Crystal; Space group; Method; Calculated band gap [eV]
tetragonal AgAuCdSiS₄; I4̄; HSE06; 1.69